DFT results

When a vertical heterostructure of one ZrS₂ monolayer on one polar α-In₂Se₃-type In₂Te₃ monolayer (√3×√3 polar layer rotated 30° and strained to the 2×2 ZrS₂ lattice, octahedrally coordinated side toward the overlayer, polarization away from it) is calculated with HSE06 on r2SCAN+rVV10 geometries (remark: not checked against measurements), the valence band offset (ZrS2's edge minus the polar layer's) is -1.204 eV, the valence band edge of ZrS2 relative to the vacuum below the polar layer is -5.986 eV, the conduction band offset (ZrS2's edge minus the polar layer's) is -0.399 eV and the conduction band edge of ZrS2 relative to the vacuum below the polar layer is -3.978 eV.

We ran HSE06 on r2SCAN+rVV10 geometries on a heterobilayer with ZrS₂ on top of polar CuBiP₂S₆ (cells: √3×√3 on 1×1, rotation: 30°, strained to fit: polar layer, its dipole: toward ZrS₂, its contact side: with Cu) (remark: not checked against measurements) and found that its valence band offset (ZrS2's edge minus the polar layer's) is -0.644 eV, its valence band edge of ZrS2 relative to the vacuum below the polar layer is -7.486 eV and its conduction band edge of ZrS2 relative to the vacuum below the polar layer is -5.460 eV.

When a heterobilayer with HfS₂ on top of polar CuBiP₂S₆ (cells: √3×√3 on 1×1, rotation: 30°, strained to fit: polar layer, its dipole: toward HfS₂, its contact side: with Cu) is calculated with r2SCAN+rVV10 (remark: not checked against measurements), the valence band offset (HfS2's edge minus the polar layer's) is -0.665 eV, the valence band edge of HfS2 relative to the vacuum below the polar layer is -7.046 eV, the conduction band offset (HfS2's edge minus the polar layer's) is -1.421 eV and the conduction band edge of HfS2 relative to the vacuum below the polar layer is -5.434 eV.

We ran optB86b-vdW on a heterobilayer with SnS₂ on top of polar CuBiP₂S₆ (√3×√3 on 1×1, 30° twist, polar layer lattice-matched by strain, its polarization P directed away from SnS₂, contact at its Cu-free surface) (remark: not checked against measurements) and found that its valence band offset (SnS2's edge minus the polar layer's) is -0.465 eV, its valence band edge of SnS2 relative to the vacuum below the polar layer is -6.540 eV, its conduction band offset (SnS2's edge minus the polar layer's) is -0.969 eV and its conduction band edge of SnS2 relative to the vacuum below the polar layer is -5.001 eV.